Computed values

the tetragonal MoSi2 (110)/hexagonal MoTe2 (0001) interface, coincidence cell 2 was studied in r2SCAN+rVV10, where its shortest distance across equals 2.81 Å and its interface dipole equals -0.0102 eV.
the L10 MnPt (110)/cubic Na2Se (111) interface was studied in r2SCAN+rVV10, where its shortest distance across equals 2.76 Å and its interface dipole equals 2.22 eV.
Within r2SCAN+rVV10, Pm-3m Ti3AlN(100) on R-3m NaInSe2(10-14) is found to have a shortest distance across of 2.68 Å and an interface dipole of 0.149 eV.
the orthorhombic ScGe (001)/trigonal Te (10-10) interface was studied in r2SCAN+rVV10, where its shortest distance across equals 2.53 Å and its interface dipole equals -0.995 eV.
the body-centered tetragonal In (101)/hexagonal BN (0001) interface was studied in r2SCAN+rVV10, where its shortest distance across equals 3.72 Å and its interface dipole equals 0.468 eV.
the cubic Nb3Pt (110)/cubic KZnF3 (110) interface was studied in r2SCAN+rVV10, where its shortest distance across equals 2.07 Å and its interface dipole equals -0.663 eV.
Within r2SCAN+rVV10, Fm-3m ScS(100) on Fm-3m CeO2(110) is found to have a shortest distance across of 1.95 Å and an interface dipole of -0.490 eV.
Within r2SCAN+rVV10, the fcc Au (110)/orthorhombic Al2TiO5 (011) interface, coincidence cell 2 is found to have a shortest distance across of 2.34 Å and an interface dipole of 0.727 eV.
the tetragonal Nb3Si2 (110)/trigonal MgCl2 (0001) interface was studied in r2SCAN+rVV10, where its shortest distance across equals 3.48 Å and its interface dipole equals 0.625 eV.
Within r2SCAN+rVV10, the bcc Cr (110)/rhombohedral Sb2Te2Se (0001) interface, coincidence cell 2 is found to have a shortest distance across of 2.59 Å and an interface dipole of 0.436 eV.
the fcc Al (110)/tetragonal SrMoO4 (001) interface, coincidence cell 2 was studied in r2SCAN+rVV10, where its shortest distance across equals 1.82 Å and its interface dipole equals 0.610 eV.
the cubic TiC (100)/cubic PbTiO3 (100) interface was studied in r2SCAN+rVV10, where its shortest distance across equals 2.01 Å and its interface dipole equals 0.318 eV.
the rhombohedral Ni3S2 (10-11)/anti-bixbyite Mg3P2 (100) interface was studied in r2SCAN+rVV10, where its shortest distance across equals 2.18 Å and its interface dipole equals 0.613 eV.
P-6m2 MoP(10-10) on Pnma BeAl2O4(010) was studied in r2SCAN+rVV10, where its shortest distance across equals 1.68 Å and its interface dipole equals 1.38 eV.
the cubic YP (100)/trigonal La2O2Se (01-11) interface was studied in r2SCAN+rVV10, where its shortest distance across equals 2.27 Å and its interface dipole equals 0.739 eV.
P63/mmc Ti2AlC(0001) on Fd-3m C(100), fit 2 was studied in r2SCAN+rVV10, where its shortest distance across equals 2.20 Å and its interface dipole equals -0.398 eV.
Fm-3m BaS(100) on Fd-3m C(100) was studied in r2SCAN+rVV10, where its shortest distance across equals 1.75 Å.
the fcc Cu (100)/cubic ZrO2 (111) interface, coincidence cell 3 was studied in r2SCAN+rVV10, where its shortest distance across equals 2.12 Å and its interface dipole equals 0.721 eV.
Within r2SCAN+rVV10, the fcc Cu (110)/tetragonal HfO2 (101) interface, coincidence cell 3 is found to have a shortest distance across of 2.02 Å and an interface dipole of 0.592 eV.
the cubic YPt3 (100)/orthorhombic SrZrO3 (010) interface was studied in r2SCAN+rVV10, where its shortest distance across equals 2.35 Å and its interface dipole equals 1.05 eV.
P4/nmm ZrSiSe(001) on P-421m AgYTe2(001) was studied in r2SCAN+rVV10, where its shortest distance across equals 3.12 Å and its interface dipole equals 0.0812 eV.
Within r2SCAN+rVV10, Im-3m Nb(110) on P41212 MgAs4(100) is found to have a shortest distance across of 2.54 Å and an interface dipole of 0.399 eV.
the trigonal SrZn2As2 (10-11)/cubic Ge (100) interface, coincidence cell 2 was studied in r2SCAN+rVV10, where its shortest distance across equals 2.47 Å and its interface dipole equals -1.04 eV.
Within r2SCAN+rVV10, the orthorhombic TiSi (001)/cubic InAs (110) interface is found to have a shortest distance across of 2.38 Å and an interface dipole of -0.493 eV.